DFT results

Task: estimate the PBE result for ordered Mg0.5Cd0.5In2Te4 (space group F-43m).
Answer: formation energy from the elements -0.3 eV/atom

Task: estimate the r2SCAN+D4 result for CaCd2ZnO4 (space group Amm2) (remark: doubtful: it includes the strain energy of another functional's geometry).
Answer: formation energy from the elements -1.7 eV/atom

Q: What does PW91 give for BaAu2 (space group P6/mmm)?
A: The formation energy from the elements is -0.8 eV/atom.

Task: estimate the PET-MAD-S 1.6 (machine-learned potential) result for Sc2Ru3Cu3C2 (space group P4mm).
Answer: formation energy from the elements -0.1 eV/atom

Q: What does PBEsol give for MgCdS2 (space group P4/mmm)?
A: The formation energy from the elements is -1.0 eV/atom.

Q: What does PBE give for ordered NbSSe0.5Te0.5 (space group P3m1) (remark: doubtful: it includes the strain energy of another functional's geometry)?
A: The formation energy from the elements is -0.8 eV/atom.

Task: estimate the r2SCAN result for ordered PbZr0.5Ti0.5O3 (space group Amm2) (remark: doubtful: it includes the strain energy of another functional's geometry).
Answer: formation energy from the elements -2.7 eV/atom

Q: What does LDA give for MoPtSi (space group F-43m)?
A: The formation energy from the elements is 0.0 eV/atom.

Task: estimate the PBEsol result for an isolated sheet of AsP.
Answer: formation energy from the elements 0.1 eV/atom

Q: What does PBE+D3(BJ) give for Ag2Cu7Sn3 (space group P3m1) (remark: doubtful: it includes the strain energy of another functional's geometry)?
A: The formation energy from the elements is 0.1 eV/atom.

Q: What does PBE+U give for GdZrPt6 (space group P63/mmc)?
A: The formation energy from the elements is -1.0 eV/atom.

Task: estimate the PBE result for LaFe4Sn2 (space group P42/mnm).
Answer: formation energy from the elements 0.0 eV/atom